Computed values

r2SCAN meta-GGA gives the (110) surface of V5Cr4Ni (P4/mmm) (6.1 Å film) a mean distance to the nearest neighbour of 2.426 Å, a distance between the film's outermost nuclei of 4.080 Å and a shortest distance between two atoms of 2.384 Å.
MS0 predicts that ZnCd3Se2Te2 (Pmm2, no. 25) has a calculated widest gap near the Fermi level of 0.791 eV and a calculated gap between filled and empty levels of 0.791 eV.
LAK gives a neutral Mg interstitial in MgYSn2 (I-42m) (32-atom cell) a density of states within about 0.4 eV of the Fermi level of 0.280 states/eV per atom.
HSE12s predicts that the (100) facet of HgCd2Te3 (Cmc2_1, no. 36) (film 13.8 angstroms in thickness) has an electron affinity of 3.94 eV.
rVV10 gives a sheet of MnSbTe (P3m1) (3 layers) a magnetic moment of 0.92 μB per atom.
r2SCAN meta-GGA gives Zn2HgCdTe4 (Pm, no. 6) a formation energy of -0.46 eV per atom.
DFT-LDA predicts that a neutral Te-site vacancy (V_Te) (next to 6 In) in In2GeSTe2 (P3m1, no. 156) (24 atoms per supercell) has a density of states within about 0.4 eV of the Fermi level of 0.330 states/eV per atom.
r2SCAN meta-GGA predicts that a neutral V vacancy (site 1 of 2) in HfV3C4 (R-3m) (32-atom cell) has a density of states within about 0.4 eV of the Fermi level of 0.403 states/eV per atom.
HSE06 hybrid DFT predicts that PtPdPTe3 (C2/m, no. 12) (remark: doubtful: it includes the strain energy of another functional's geometry) has an energy of mixing from Pd2PTe3 and Pt2PTe3 in the P-3m1 structure of 5.244 meV/atom.
GGA-PBEsol predicts that a neutral Pd-site vacancy (V_Pd) in PdBa2Se (R-3m, no. 166) (28 atoms per supercell) has a mean outward shift of the defect site's first shell of neighbours of 0.117 Å and a largest shift of a host atom of 0.123 Å.
optB88-vdW gives the (10-10) facet of GaNiHf (P-62m, no. 189) (film 5.9 angstroms in thickness) a work function of 4.23 eV.
HSE06 hybrid DFT predicts that MgCdGa7 (Imm2) has a formation energy of 0.02 eV per atom.
GGA-PBEsol predicts that a neutral Nb-site vacancy (V_Nb) (next to 1 Pd and 7 Ta) in PdNb6Ta5 (Immm, no. 71) (supercell size: 24 atoms, reference: pure elements) (remark: doubtful: it relaxed to a cell whose proportions differ from the given one's by over 8%) has a formation energy of 3.37 eV.
GGA-PBEsol predicts that a neutral Y self-interstitial (Y_i) in Y8SiSe3S4 (R-3m, no. 166) (32 atoms per supercell) has a density of states within about 0.4 eV of the Fermi level of 0.434 states/eV per atom.
r2SCAN meta-GGA gives CoFr2F6 (Fm-3m, no. 225) a lattice constant a of 9.085 Å.
GGA-PBEsol gives an Au substitutional on Pt (Au_Pt) in PtNb2Si2 (C2/m, no. 12) (substitution level 1/6) a substitution energy of 1.56 eV.
DFT-LDA gives a neutral Ge-site vacancy (V_Ge) in In3AuSr3Ge2 (P31m, no. 157) (supercell size: 27 atoms, reference: pure elements) (remark: doubtful: it includes the strain energy of another functional's geometry) a formation energy of 1.36 eV.
HSE06 hybrid DFT predicts that NiCoB (Fdd2, no. 43) has a density of states within about 0.4 eV of the Fermi level of 0.396 states/eV per atom.
HISS gives a B substitutional on O (B_O) (site 1 of 2) in Ni4SrO8 (R-3m, no. 166) (substitution level 1/16) a density of states within about 0.4 eV of the Fermi level of 0.153 states/eV per atom, a spin polarisation near the Fermi level of 100 %, a net spin moment of the cell of 9 μB and a largest spin moment on one atom of 1.534 μB.
PET-OMAD-S (machine-learned potential) gives Zr5C4 (R-3m) a shear modulus (Hill average) of 61.61 GPa, a Young's modulus (Hill average) of 163.8 GPa, an elastic constant C11 of 312.5 GPa, an elastic constant C12 of 98.51 GPa, an elastic constant C13 of 94.82 GPa and an elastic constant C33 of 249.7 GPa.
GGA-PBEsol predicts that an O substitutional on F (O_F) in PbBaF6 (R-3m, no. 166) (8.33% O-doped) has a net spin moment of the cell of 1 μB and a largest spin moment on one atom of 0.863 μB.
GGA-PBEsol predicts that a neutral interstitial B atom (B_i) in Y3AsS2 (Immm, no. 71) (30 atoms per supercell) has a density of states within about 0.4 eV of the Fermi level of 0.352 states/eV per atom.
v2-sregTM gives the (001) facet of Ag3Au2 (Immm, no. 71) (film 21.5 angstroms in thickness) a density of states within about 0.2 eV of the Fermi level of 0.265 states/eV per atom.
MVS predicts that a 2D form of SiSe (Cmc2_1, no. 36) (3 ML) has an electron effective mass of 0.30 electron masses.
AM05 predicts that a Bi substitutional on Te (Bi_Te) (site 2 of 3) in Zn4STe3 (P3m1, no. 156) (substitution level 1/12) (remark: doubtful: the moment doesn't fit the electron count, so bands are partly filled on this k-mesh) has a net spin moment of the cell of 0.550 μB and a largest spin moment on one atom of 0.232 μB.
r2SCAN+D3(BJ) gives a Se substitutional on Sb (Se_Sb) in SnCsSb (P3m1, no. 156) (substitution level 1/9) (remark: doubtful) a net spin moment of the cell of 0.099 μB and a largest spin moment on one atom of 0.008 μB.
HSE06 hybrid DFT predicts that a neutral Sr-site vacancy (V_Sr) (next to 3 Se and 3 Te) in Sr3SeTe2 (P-3m1, no. 164) (24 atoms per supercell) has a calculated widest gap near the Fermi level of 2.616 eV and a calculated gap between filled and empty levels of 0.000 eV.
r2SCAN meta-GGA gives a neutral Pt vacancy (site 3 of 3) in HfPt3Se6Te2 (P3m1) (36-atom cell, from the pure elements) (remark: doubtful: it includes the strain energy of another functional's geometry) a formation energy of 2.74 eV.
GGA-PBEsol gives the (10-10) facet of SnNiSc (P-62m, no. 189) (film 6.2 angstroms in thickness) a work function of 3.78 eV.
SCAN gives the (001) facet of TiZrO4 (P2_1, no. 4) (film 5.1 angstroms in thickness) an electron affinity of 1.77 eV.
GGA-PBEsol predicts that a Mo substitutional on Bi (Mo_Bi) (site 2 of 2) in Bi2Ca2O7 (Imma, no. 74) (substitution level 1/8) has a substitution energy of -4.72 eV.
r2SCAN+SOC gives Al2Mg6Sr (P4/mmm, no. 123) (remark: doubtful: it includes the strain energy of another functional's geometry) a formation energy of -0.08 eV per atom.